Computed values

When BaZnInSn2 intermetallic in I-4m2, No. 119 is calculated with r2SCAN meta-GGA, the indium 5p occupation number per atom is 2.3, the band center ε_5p − EF of occupied In states is -3.94 eV, the tin 5s occupation number per atom is 1.5, the band center ε_5s − EF of occupied Sn states is -7.88 eV, the tin 5p occupation number per atom is 3.3 and the band center ε_5p − EF of occupied Sn states is -3.02 eV.
We ran r2SCAN meta-GGA on UCoGa in P-62m and found that its uranium 6d occupation number per atom is 3.0, its band center ε_6d − EF of occupied U states is -2.72 eV, its uranium 5f occupation number per atom is 2.9, its band center ε_5f − EF of occupied U states is -0.92 eV, its cobalt 3d occupation number per atom is 7.8 and its band center ε_3d − EF of occupied Co states is -1.96 eV.
We ran r²SCAN+rVV10 on Sr2CaIn2Bi4 intermetallic in C2/m, No. 12 and found that its indium 5s occupation number per atom is 1.3, its band center ε_5s − EF of occupied In states is -5.78 eV, its indium 5p occupation number per atom is 2.0, its bismuth 6s occupation number per atom is 1.8, its band center ε_6s − EF of occupied Bi states is -11.28 eV and its bismuth 6p occupation number per atom is 4.0.
When VNaSi2O6 pyroxene is calculated with r²SCAN+U, the vanadium 3d occupation number per atom is 3.1, the band center ε_3d − E_VBM of occupied V states is -2.14 eV, the silicon 3p occupation number per atom is 0.9, the band center ε_3p − E_VBM of occupied Si states is -6.26 eV, the oxygen 2p occupation number per atom is 5.2 and the band center ε_2p − E_VBM of occupied O states is -4.45 eV.
When the bismuth indium molybdenum oxide BiInMoO6 in P-31c, No. 163 is calculated with r2SCAN meta-GGA, the indium 5p occupation number per atom is 0.7, the band center ε_5p − E_VBM of occupied In states is -4.21 eV, the molybdenum 4d occupation number per atom is 3.3, the band center ε_4d − E_VBM of occupied Mo states is -5.07 eV, the oxygen 2p occupation number per atom is 4.9 and the band center ε_2p − E_VBM of occupied O states is -3.15 eV.
We ran r²SCAN+U on CrYTeO6 in P-31c, No. 163 and found that its yttrium 4d occupation number per atom is 1.0, its band center ε_4d − E_VBM of occupied Y states is -3.82 eV, its chromium 3d occupation number per atom is 4.1, its band center ε_3d − E_VBM of occupied Cr states is -1.95 eV, its tellurium 5s occupation number per atom is 0.7 and its band center ε_5s − E_VBM of occupied Te states is -9.95 eV.
When weberite-type NbLa3O7 in Pnma, No. 62 is calculated with r2SCAN meta-GGA, the oxygen 2p occupation number per atom is 4.8 and the band center ε_2p − E_VBM of occupied O states is -1.66 eV.
When Y3GeO7 in C2221, No. 20 is calculated with r2SCAN meta-GGA, the oxygen 2p occupation number per atom is 4.9 and the band center ε_2p − E_VBM of occupied O states is -1.96 eV.
We ran r²SCAN+rVV10 on ordered Cs1.5K0.5PoO3 in P-3m1, No. 164 and found that its cesium 5p occupation number per atom is 5.9, its band center ε_5p − E_VBM of occupied Cs states is -6.54 eV, its potassium 3p occupation number per atom is 6.0, its band center ε_3p − E_VBM of occupied K states is -11.11 eV, its polonium 6p occupation number per atom is 2.1 and its band center ε_6p − E_VBM of occupied Po states is -2.97 eV.
When the scandium hafnium manganese antimonide Sc3Hf3MnSb2 in P-62m, No. 189 is calculated with r2SCAN meta-GGA, the antimony 5s occupation number per atom is 1.5, the band center ε_5s − EF of occupied Sb states is -10.05 eV, the antimony 5p occupation number per atom is 3.9 and the band center ε_5p − EF of occupied Sb states is -3.28 eV.
When strontium metasilicate in Pna21, No. 33 is calculated with r2SCAN meta-GGA, the silicon 3p occupation number per atom is 0.9, the band center ε_3p − E_VBM of occupied Si states is -3.72 eV, the oxygen 2p occupation number per atom is 5.2 and the band center ε_2p − E_VBM of occupied O states is -1.93 eV.
When the holmium titanium silicide Ho2Ti3Si4 in P41212, No. 92 is calculated with r2SCAN meta-GGA, the holmium 5d occupation number per atom is 2.4, the band center ε_5d − EF of occupied Ho states is -2.46 eV, the titanium 3d occupation number per atom is 2.9, the band center ε_3d − EF of occupied Ti states is -1.48 eV, the silicon 3p occupation number per atom is 3.1 and the band center ε_3p − EF of occupied Si states is -2.76 eV.
We ran r2SCAN meta-GGA on Nb2NiPd9 intermetallic in P4/mmm, No. 123 and found that its niobium 4d occupation number per atom is 4.0, its band center ε_4d − EF of occupied Nb states is -3.57 eV, its nickel 3d occupation number per atom is 8.7, its band center ε_3d − EF of occupied Ni states is -2.10 eV, its palladium 4d occupation number per atom is 9.2 and its band center ε_4d − EF of occupied Pd states is -3.51 eV.
When Nb3PdAg intermetallic in I4mm, No. 107 is calculated with r2SCAN meta-GGA, the niobium 4d occupation number per atom is 4.2, the band center ε_4d − EF of occupied Nb states is -1.99 eV, the palladium 4d occupation number per atom is 9.3, the band center ε_4d − EF of occupied Pd states is -3.34 eV, the silver 4d occupation number per atom is 9.7 and the band center ε_4d − EF of occupied Ag states is -5.29 eV.
We ran r²SCAN+rVV10 on CuPt-ordered In0.5Ga0.5As and found that its indium 5s occupation number per atom is 1.0, its band center ε_5s − E_VBM of occupied In states is -6.08 eV, its indium 5p occupation number per atom is 1.7, its gallium 4s occupation number per atom is 1.1, its band center ε_4s − E_VBM of occupied Ga states is -6.98 eV and its gallium 4p occupation number per atom is 1.8.
When BiCoSbO6 in P42nm is calculated with r²SCAN+U, the bismuth 6s occupation number per atom is 1.0, the band center ε_6s − EF of occupied Bi states is -9.87 eV, the bismuth 6p occupation number per atom is 1.1, the band center ε_6p − EF of occupied Bi states is -5.08 eV, the cobalt 3d occupation number per atom is 7.1 and the band center ε_3d − EF of occupied Co states is -2.44 eV.